Simulation summary

Q: What does r2SCAN+rVV10 shifted to the HSE06 gap give for K$_2$NaCaCl$_5$ [#36]?
A: The refractive index along the a axis at 589 nm is 1.62, the n (E ∥ b, λ = 589 nm) is 1.63 and the RI at 589 nm (along c) is 1.61.

Task: estimate the r2SCAN+rVV10 shifted to the HSE06 gap result for C15H12ClN5O [P21].
Answer: principal refractive index at 589 nm (21° from a) 1.78, n (E ∥ b, λ = 589 nm) 1.92 and refractive index at 589 nm at 26° to the c axis 2.03

Q: What does r2SCAN+rVV10 shifted to the HSE06 gap give for LiDyTe$_2$ [#164]?
A: The n(E ⊥ c) at 589 nm is 3.47 and the RI at 589 nm (along c) is 3.17.

Q: What does r2SCAN+rVV10 shifted to the HSE06 gap give for C14H13BrN2PdS [P-1]?
A: The principal refractive index at 589 nm (25° from a) is 1.72, the n(589 nm) at 25° from the b axis is 2.31 and the refractive index at 589 nm at 40° to the c axis is 3.00.

Task: estimate the r2SCAN+rVV10 shifted to the HSE06 gap result for SiAsCl [R3m].
Answer: n(E ⊥ c) at 589 nm 2.75 and RI at 589 nm (along c) 2.29

Task: estimate the r2SCAN+rVV10 shifted to the HSE06 gap result for PtF$_5$ [#15].
Answer: RI at 589 nm (along c) 2.52, n (E ∥ b, λ = 589 nm) 2.67 and refractive index at 589 nm normal to the bc plane 2.70

Q: What does r2SCAN+rVV10 shifted to the HSE06 gap give for KSrLaCl$_6$ [#163]?
A: The n(E ⊥ c) at 589 nm is 1.64 and the RI at 589 nm (along c) is 1.61.

Task: estimate the r2SCAN shifted to the HSE06 gap result for AuRuF$_6$ [#148].
Answer: n(E ⊥ c) at 589 nm 1.08 and RI at 589 nm (along c) 0.44

Q: What does r2SCAN+U+rVV10 shifted to the HSE06 gap give for Ag$_2$HgMnCl$_6$ [#146]?
A: The n(E ⊥ c) at 589 nm is 2.13 and the RI at 589 nm (along c) is 1.95.

Q: What does r2SCAN shifted to the HSE06 gap + SOC give for BiCdBr [Cm]?
A: The n (E ∥ b, λ = 589 nm) is 2.94, the principal refractive index at 589 nm (52° from a) is 2.99 and the refractive index at 589 nm at 24° to the c axis is 3.46.

Task: estimate the r2SCAN+rVV10 shifted to the HSE06 gap result for Ra(OH)Br·2H$_2$O [#129].
Answer: n(E ⊥ c) at 589 nm 1.72 and RI at 589 nm (along c) 1.69

Q: What does r2SCAN shifted to the HSE06 gap give for NaBa$_2$CuO$_4$ [#123]?
A: The n(E ⊥ c) at 589 nm is 2.28 and the RI at 589 nm (along c) is 1.93.

Task: estimate the r2SCAN shifted to the HSE06 gap result for Na$_3$LiTeO$_5$ [#2].
Answer: principal refractive index at 589 nm (6° from a) 1.69, refractive index at 589 nm at 46° to the c axis 1.72 and n(589 nm) at 49° from the b axis 1.74

Task: estimate the r2SCAN+rVV10 shifted to the HSE06 gap result for Ba$_2$P$_7$Cl [#11].
Answer: refractive index at 589 nm at 21° to the c axis 2.82, principal refractive index at 589 nm (27° from a) 2.87 and n (E ∥ b, λ = 589 nm) 2.95

Task: estimate the r2SCAN+rVV10 shifted to the HSE06 gap result for NaOs2Br8 [P-1].
Answer: refractive index at 589 nm at 21° to the c axis 2.32, principal refractive index at 589 nm (41° from a) 2.58 and n (E ∥ b, λ = 589 nm) 2.76

Q: What does r2SCAN shifted to the HSE06 gap give for Cs$_2$Pu$_3$O$_8$(SeO$_3$)$_2$ [#2]?
A: The refractive index at 589 nm at 9° to the c axis is 1.88, the n(589 nm) at 48° from the b axis is 1.94 and the principal refractive index at 589 nm (25° from a) is 2.00.

Q: What does r2SCAN+U shifted to the HSE06 gap give for MgFeP4O12 [C2/c]?
A: The principal refractive index at 589 nm (42° from a) is 1.62, the n (E ∥ b, λ = 589 nm) is 1.63 and the refractive index at 589 nm at 13° to the c axis is 1.65.

Task: estimate the r2SCAN+U+rVV10 shifted to the HSE06 gap result for TiAtCl$_2$ [#38].
Answer: refractive index along the a axis at 589 nm 2.42, n (E ∥ b, λ = 589 nm) 2.44 and RI at 589 nm (along c) 2.18

Q: What does r2SCAN+U shifted to the HSE06 gap give for BaMn(SeO$_4$)$_2$ [#148]?
A: The n(E ⊥ c) at 589 nm is 1.83 and the RI at 589 nm (along c) is 1.78.

Q: What does r2SCAN+rVV10 shifted to the HSE06 gap give for C$_{18}$H$_{18}$ClN$_3$O$_4$ [#1]?
A: The principal refractive index at 589 nm (41° from a) is 1.65, the refractive index at 589 nm at 51° to the c axis is 1.79 and the refractive index at 589 nm at 41° to the c axis is 1.98.

Q: What does r2SCAN shifted to the HSE06 gap give for SrNpTaO$_6$ [#163]?
A: The n(E ⊥ c) at 589 nm is 2.12 and the RI at 589 nm (along c) is 1.83.

Task: estimate the r2SCAN+rVV10 shifted to the HSE06 gap result for C$_6$H$_{22}$CuN$_4$O$_8$ [#2].
Answer: n(589 nm) at 32° from the b axis 1.52, principal refractive index at 589 nm (35° from a) 1.60 and refractive index at 589 nm at 17° to the c axis 1.63

Task: estimate the r2SCAN shifted to the HSE06 gap result for Cs$_2$NbOF$_5$ [#107].
Answer: n(E ⊥ c) at 589 nm 1.52 and RI at 589 nm (along c) 1.61

Q: What does r2SCAN shifted to the HSE06 gap give for K$_3$LiPu$_2$O$_6$ [#12]?
A: The refractive index at 589 nm approximately along c* is 1.81, the n (E ∥ b, λ = 589 nm) is 2.02 and the principal refractive index at 589 nm (6° from a) is 2.10.